{"compound": "Mg2ScSn", "space_group": "P4/mmm", "method": "HSE06", "density of states within about 0.4 eV of the Fermi level [states/eV per atom]": 0.282}
{"compound": "CrPt₂Pd", "space_group": "P4/mmm", "method": "AM05", "density of states within about 0.4 eV of the Fermi level [states/eV per atom]": 1.150, "spin polarisation near the Fermi level [%]": 57.23, "largest spin moment on one atom [μB]": 2.583}
{"compound": "Ba₄SrPbCa₂Se₆S₂", "space_group": "P1", "method": "PBEsol", "volume [Å³ per atom]": 30.2}
{"compound": "GeS2", "space_group": "P21/c", "method": "PBEsol+D3(BJ)", "remark": "doubtful", "hole mass (harmonic mean over directions) [m_e]": 0.768}
{"compound": "NiSbAs", "space_group": "Pmn21", "system": "(010) surface, 9.8 Å film", "method": "SCAN+rVV10", "remark": "doubtful", "work function [eV]": 4.63}
{"compound": "KBaBi", "system": "film with its surfaces parallel to the (11-20) planes, about 12 Å thick, with Rb for the outermost K", "method": "r²SCAN", "remark": "doubtful: the gap is so narrow that the bands may be crossed or inverted", "calculated smallest direct gap [eV]": 0.106}
{"compound": "LiCu₃MnS₄", "space_group": "P-43m", "system": "neutral copper antisite on the manganese site, 36-atom cell, from the pure elements", "method": "r²SCAN", "remark": "doubtful: it includes the strain energy of another functional's geometry", "formation energy [eV]": 1.99}
{"compound": "Ir₂RhAl₈", "space_group": "Immm", "method": "PBEsol", "density of states within about 0.4 eV of the Fermi level [states/eV per atom]": 0.262, "shear modulus (Hill average) [GPa]": 65.82, "Young's modulus (Hill average) [GPa]": 172.9, "Poisson's ratio (Hill average)": 0.313, "longitudinal speed of sound in a polycrystal [km/s]": 5.821, "transverse speed of sound in a polycrystal [km/s]": 3.035}
{"compound": "LuScS₂Br₂", "space_group": "Pmm2", "system": "2D slab, 2 layers", "method": "r²SCAN", "electron effective mass [electron masses]": 1.16}
{"compound": "(1 0 0)-oriented Mg₂Au₃Ag₄ surface", "space_group": "C2/m", "system": "8.7 Å film", "method": "r2SCAN+SOC", "surface energy [J/m²]": 1.12}
{"compound": "La₂Pd₅Pt₃Al₆", "space_group": "Pm", "method": "HSE06", "remark": "doubtful: it includes the strain energy of another functional's geometry", "formation energy [eV per atom]": -1.09}
{"compound": "YGe₂TaO₈", "space_group": "I-4m2", "method": "TM", "onset of strong absorption (10 per μm) [eV]": 4.195, "reflectance at 589 nm [%]": 13.89, "refractive index at 589 nm": 2.188, "extinction coefficient at 589 nm": 0.000, "refractive index at 193 nm": 2.268, "extinction coefficient at 193 nm": 0.890}
{"compound": "NbO₂I", "space_group": "Pnma", "method": "r2SCAN+D3(BJ)", "onset of strong absorption (10 per μm) [eV]": 2.522, "reflectance at 589 nm [%]": 22.50, "refractive index at 589 nm": 2.774, "extinction coefficient at 589 nm": 0.273, "refractive index at 193 nm": 1.891, "extinction coefficient at 193 nm": 1.466}
{"compound": "(10-10)-oriented Sn₂NiF₆ surface", "space_group": "P-3", "system": "5.1 Å film", "method": "PBEsol", "largest spin moment on one atom [μB]": 1.651}
{"compound": "(10-10)-oriented MgYPd surface", "space_group": "P-62m", "system": "6.4 Å film", "method": "HSE06", "density of states within about 0.2 eV of the Fermi level [states/eV per atom]": 0.630}
{"compound": "Ti4CoSn", "space_group": "P4/mcc", "system": "Cd substituting for Sn, 1 in 4", "method": "SevenNet-l3i5 (machine-learned potential)", "substitution energy [eV]": 0.20}